Calculated properties

With B2GP-PLYP-D3(BJ)//ωB97X-D3(BJ), we obtain for the gas-phase dissociative ionization e⁻ + GeMe2I → GeMe2 + I⁺ + 2 e⁻ (remark: not checked against measurements; a structure keeps a stray imaginary mode) a 0 K thermochemical limit for the reaction of 12.24 eV.

Calculations on the gas-phase dissociative electron attachment e⁻ + BMe3(NH3) → BMe2(NH3) + CH3⁻ with B2GP-PLYP-D3(BJ)//ωB97X-D3(BJ) (remark: not checked against measurements) yield a 0 K thermochemical limit for the reaction of 4.10 eV.